indium(II) sulfide (InS) (space group R-3m); DFT-r2SCAN; number of 5s electrons per indium atom in filled states 1.4; DOS-weighted average of E − E<sub>VBM</sub> over occupied In 5s states -4.48 eV; number of 5p electrons per indium atom in filled states 1.3; number of 3p electrons per sulfur atom in filled states 4.6; DOS-weighted average of E − E<sub>VBM</sub> over occupied S 3p states -3.28 eV